diyttrium carbide electride (R-3m, #166) by SCAN => D(E) averaged from about 0.4 eV below to about 0.4 eV above EF 0.694 states/eV per atom
SrAg2GaSn (C2, #5) by optPBE-vdW => D(E) averaged from about 0.4 eV below to about 0.4 eV above EF 0.434 states/eV per atom
Rh2CuAl9 (P-3m1) by WC => D(E) averaged from about 0.4 eV below to about 0.4 eV above EF 0.431 states/eV per atom
HfTiNbN3 (I4mm) by PBEsol (remark: doubtful: it relaxed to a cell whose proportions differ from the given one's by over 8%) => D(E) averaged from about 0.4 eV below to about 0.4 eV above EF 0.409 states/eV per atom, maximum phonon frequency at Γ (simulation cell) 641.1 cm-1
Mn6ZnGaSn4 (P6/mmm, #191) by optB86b-vdW => D(E) averaged from about 0.4 eV below to about 0.4 eV above EF 0.957 states/eV per atom, spin polarisation near the Fermi level -6.54 %, maximum site-projected spin moment 2.337 μ_B
IrGe2 (Pnnm, #58) by PBEsol => D(E) averaged from about 0.4 eV below to about 0.4 eV above EF 0.411 states/eV per atom, G_VRH 73.15 GPa, Hill-averaged Young's modulus 189.4 GPa, νH 0.295, polycrystalline longitudinal sound velocity 4.773 km/s, transverse sound velocity vt of the polycrystalline aggregate 2.575 km/s
GdCo2IrPt2 (Imma, #74) by HISS => D(E) averaged from about 0.4 eV below to about 0.4 eV above EF 0.324 states/eV per atom, spin polarisation near the Fermi level 1.53 %, maximum site-projected spin moment 7.005 μ_B
Y4Zr3ScP4 (C2/m) by r2SCAN => D(E) averaged from about 0.4 eV below to about 0.4 eV above EF 0.869 states/eV per atom, maximum phonon frequency at Γ (simulation cell) 284.2 cm-1, mixing energy relative to YScP and YZrP in the I4/mmm structure 12.01 meV atom⁻¹
strontium disilicide (P-3m1, #164) by PBEsol => D(E) averaged from about 0.4 eV below to about 0.4 eV above EF 0.258 states/eV per atom, G_VRH 37.11 GPa, Hill-averaged Young's modulus 92.05 GPa, C11 137.0 GPa, C12 49.91 GPa, C13 32.10 GPa
GeMoO4 (I41md, #109) by BLYP => D(E) averaged from about 0.4 eV below to about 0.4 eV above EF 0.337 states/eV per atom, spin polarisation near the Fermi level 3.87 %, maximum site-projected spin moment 1.293 μ_B
Hf4RhAg (P4/mmm) by r²SCAN+SOC => D(E) averaged from about 0.4 eV below to about 0.4 eV above EF 0.558 states/eV per atom
ZrScAu2 (P4mm) by r2SCAN => D(E) averaged from about 0.4 eV below to about 0.4 eV above EF 0.877 states/eV per atom, maximum phonon frequency at Γ (simulation cell) 233.9 cm-1
TaTiN2 (P321, #150) by HSE06 => D(E) averaged from about 0.4 eV below to about 0.4 eV above EF 0.255 states/eV per atom
Hf3Ru6InGa2 (Immm, #71) by PBEsol => D(E) averaged from about 0.4 eV below to about 0.4 eV above EF 0.883 states/eV per atom, G_VRH 85.09 GPa, Hill-averaged Young's modulus 225.1 GPa, maximum phonon frequency at Γ (simulation cell) 221.1 cm-1, mixing energy relative to HfRu2In and HfRu2Ga in the Fm-3m structure 6.970 meV atom⁻¹, νH 0.323
In2B5P3As4 (R3m) by r²SCAN+D4 => D(E) averaged from about 0.4 eV below to about 0.4 eV above EF 0.130 states/eV per atom
CuAu-I-type IrMn, +0.75% strain applied along the [001] axis by HSE06 => D(E) averaged from about 0.4 eV below to about 0.4 eV above EF 0.773 states/eV per atom, maximum site-projected spin moment 4.200 μ_B, E(ε) − E(0) 0.270 meV atom⁻¹, uniaxial stress σ (positive in tension) 0.888 GPa